DFT results

ωB97M-V//ωB97X-D3(BJ) predicts that cleavage of free BH2F⁺ into BHF and H with the charge retained on the H fragment (remark: not checked against measurements) has a ΔE of dissociation at 0 K of 6.11 eV. rev-vdW-DF2 gives the reaction ScCl* + H* → Sc* + HCl* on Sc/Si-terminated ScSi(010) (axes c < a < b) (remark: this method missed its lab check; the program warned about an electronic state; freeing the products takes more than this barrier; probably too high; only an estimate, as no saddle converged; a reactant or product has no intact minimum) an E_a relative to separately adsorbed reactants of 2.94 eV. HSE06 on r2SCAN geometries gives a Ga atom (bonded to 4 O; 3.84 Å from the defect) at an O vacancy (charge 0; the missing O was bonded to 1 In and 2 Ga; nearest metals Ga at 1.6 Å, Ga at 1.7 Å, In at 2.0 Å, Ga at 3.0 Å and Ga at 3.3 Å) in amorphous In-Ga-Zn oxide (In:Ga:Zn = 1:4:1) (remark: such values missed their lab check; a learned potential made the glass; the sign means little, as η is near 1) a ⁷¹Ga C_Q of 13.8 MHz. DD-r2SCAN gives the W–Zn complex (WIn–ZnGa) in GaInO4Zn (P2/m, no. 10) (ordered cation sublattice, most stable configuration taken separately for each charge state) (remark: the supercell may bias an open shell's anisotropy; not checked against measurements) a slope of the defect formation energy versus biaxial strain in the (001) plane (tensile positive) for charge state 0 of 3 meV/% and a formation energy change per unit tensile strain under [100] uniaxial stress, defect charge 0 of -10 meV/%. B2GP-PLYP-D3(BJ)//ωB97X-D3(BJ) gives the dissociative attachment of a free electron to SiH2Cl (gas phase, products SiHCl⁻ and H) (remark: not checked against measurements) a thermodynamic threshold (T = 0 K) of 1.39 eV. transition-state theory on optB88-vdW//r2SCAN+rVV10 gives (cyclopentadienyl)tris(dimethylamido)hafnium adsorbed on a full inhibitor layer of benzotriazole (bound by benzotriazole → C6H5N3*; 1.9 per nm²), less one molecule per cell, on bare Ru(0001) (1.57 nm² cell) (remark: not checked against measurements; with estimated vibrations) an Arrhenius E_a for molecular desorption at 250 °C of 1.41 eV, a decadic logarithm of the molecular desorption rate constant in s⁻¹ at 150 °C of 7.1, a decadic logarithm of the molecular desorption rate constant in s⁻¹ at 250 °C of 10.3 and a decadic logarithm of the molecular desorption rate constant in s⁻¹ at 350 °C of 12.4. r2SCAN+rVV10 gives nitrogen atom adsorbed on an amorphous SiO2 film surface with 4.1 × 10¹⁴ OH/cm² (adsorbate density 0.69 nm^-2) (remark: one small patch, and a learned potential made the glass; the surface is metastable, as it has a lower form; a bond of the surface opens) a total Bader charge summed over the adsorbate atoms, net of nuclear charge of -0.69 e, an adsorption-induced vacuum level shift of -0.11 eV and an absolute Hirshfeld spin moment of the adsorbate of 0.64 μ_B. r2SCAN-D4//ωB97X-D3(BJ) gives the gas-phase dissociative ionization e⁻ + CrO2H2 → Cr(O)H2 + O⁺ + 2 e⁻ (remark: not checked against measurements; the double hybrid and the other functionals disagree) a thermodynamic threshold (T = 0 K) of 19.15 eV.